Simulation summary

PrCo2Si2 [I4/mmm] by HSEsol => magnetic moment 0.4 μB/atom
Al1 La1 Lu2 O6 [Pmn21, orthorhombic], (010) slab, 11.1 Å thick film by r2SCAN => ionization potential 4.9 eV
Al4 Eu1 Ir1 Si2 [P4/mmm, tetragonal], Eu-site Zr (Zr(Eu)), sublattice concentration 1/4 by HSE06 => substitutional energy 1.4 eV
In5 P1 S3 Sb2 [Pmm2, orthorhombic] by SCAN (remark: doubtful: it includes the strain energy of another functional's geometry) => E_form -0.4 eV/atom
Br1 I1 Nb1 Se2 [P-1, triclinic], I-site Te (Te(I)), sublattice concentration 1/6 by r2SCAN+D3(BJ)-ATM => substitutional energy 1.4 eV
In1 Ni1 O3 [Pnma, orthorhombic] by PBEsol (remark: doubtful) => K_0 196 GPa
Bi1 Li4 Sb3 Sr4 [I4mm, tetragonal] by r2SCAN+rVV10 => calculated band gap 1.0 eV
Ge1 Mg4 O8 Si1 [P3m1, trigonal] by PBEsol => K_0 115 GPa
K1 Li1 S1 [P63/mmc, hexagonal], S-site Br (Br(S)), sublattice concentration 1/8 by PBEsol (remark: doubtful) => total spin moment m_s of the cell 0.101 μ_B, largest atomic spin magnetic moment 0.003 μ_B
BaTiP2 [P4/nmm] by HSE06 => calculated band gap 0.0 eV
As1 Ga2 In2 Sb3 [Amm2, orthorhombic] by r2SCAN => calculated electronic gap between occupied and empty levels 0.000 eV
Cl4 Th1 [I41/a, tetragonal] by PBEsol => E_form -2.3 eV/atom [lab value: formation enthalpy -1186.8 kJ/mol (tetragonal, 298 K)]
CaMg6Cu6 [C2/m], neutral Mg vacancy (site 3 of 3), 26-atom cell by r2SCAN+D3(BJ) => electronic density of states near the Fermi level (within about 0.4 eV) 0.391 states/eV per atom
Sb2 Zn1 [P43212, tetragonal] by PET-OMat-S+D3(BJ) (machine-learned potential) => E_form 0.1 eV/atom
Sb1 Sc5 Te4 [I4/m, tetragonal], neutral vacancy on the Sc sublattice (V(Sc)) (next to 2 Sb and 4 Te), 30-atom supercell, referenced to the pure elements by LDA (remark: doubtful: it includes the strain energy of another functional's geometry) => formation enthalpy 1.1 eV
Ge2 Si6 Ta1 Ti3 [C222, orthorhombic] by r2SCAN+D3(BJ)-ATM+SOC => electronic density of states near the Fermi level (within about 0.4 eV) 0.264 states/eV per atom
Br3 I1 Na1 [P-1, triclinic], (001) slab, 16.1 Å thick film by TM (remark: doubtful: it includes the strain energy of another functional's geometry) => surface energy σ 0.1 J/m^2
linzhiite (FeSi2), Si-site Ir (Ir(Si)), sublattice concentration 1/16 by optB86b-vdW => electronic density of states near the Fermi level (within about 0.4 eV) 0.417 states/eV per atom
Ca1 In1 Pt2 [P63/mmc, hexagonal], (10-10) slab, 3.9 Å thick film by HSE06 => work function φ 3.4 eV
TaSe2 [P-6m2], O substituting for Se (site 3 of 4), 12.5% O by r2SCAN+D3(BJ) => a 3.379 Å, c 24.88 Å, mean dopant-site bond length (CN = 3) 2.159 Å, change in average atomic volume -7.000 %
Fe1 O2 Pt1, film with its surfaces parallel to the (11-20) planes, ca. 8 Å thick, in the ordered crystal's own setting, outermost Fe sites occupied by Co by HSE03 => calculated band gap 0.0 eV
Ag1 Ga1 S2 [I4/mcm, tetragonal] by SCAN => median optical transition energy 5.614 eV
Pt3Pd2 [I4/mmm] by r2SCAN => a 2.773 Å, c 19.64 Å, density 17.55 g/cm3, mean nearest-neighbour distance 2.773 Å, shortest interatomic contact 2.773 Å
Cs2NaBiCl6 [Fm-3m], neutral Bi interstitial, 30-atom cell by r2SCANh (remark: doubtful) => total spin moment m_s of the cell 0.000 μ_B, largest atomic spin magnetic moment 0.163 μ_B
Ba1 Cu2 Ni1 [R3m, rhombohedral], (11-20) slab, 8.3 Å thick film by r2SCAN => mean nearest-neighbour distance 2.488 Å, film thickness t from the outermost nuclear positions 7.335 Å, shortest interatomic contact 2.346 Å
Au3 Bi2 Sn2 [C2/m, monoclinic], (110) slab, 12.1 Å thick film by HISS => calculated band gap 0.0 eV
filled skutterudite BaOs4Sb12, neutral antisite Sb on the Os sublattice (Sb(Os)), simulation box of 34 atoms by HSE06 => electronic density of states near the Fermi level (within about 0.4 eV) 0.195 states/eV per atom
Ti4TaGe3 [I4/mcm], neutral Ti vacancy, 32-atom cell by r2SCAN => electronic density of states near the Fermi level (within about 0.4 eV) 0.746 states/eV per atom
Y1 Zn6 Zr5 [Immm, orthorhombic], neutral antisite Zn on the Zr sublattice (Zn(Zr)) (site 2 of 3), 24-atom supercell, referenced to the pure elements by SevenNet-0 (machine-learned potential) => formation enthalpy 0.4 eV
Al1 Nb1 Pd14 [P4/mmm, tetragonal], neutral antisite Nb on the Pd sublattice (Nb(Pd)) (site 1 of 5), 32-atom supercell, referenced to the pure elements by HSE06 (remark: doubtful: it includes the strain energy of another functional's geometry) => formation enthalpy -2.7 eV
Ag1 La1 Pt4 [F-43m, cubic], Ag-site Cd (Cd(Ag)), sublattice concentration 1/4 by r2SCAN => electronic density of states near the Fermi level (within about 0.4 eV) 0.529 states/eV per atom
Hf2Ir2CoNiAl2 [P-4m2], Pt substituting for Ir (site 1 of 2), 1 in 8 by optPBE-vdW => electronic density of states near the Fermi level (within about 0.4 eV) 0.540 states/eV per atom, near-E_F spin polarization 7.61 %, largest atomic spin magnetic moment 1.070 μ_B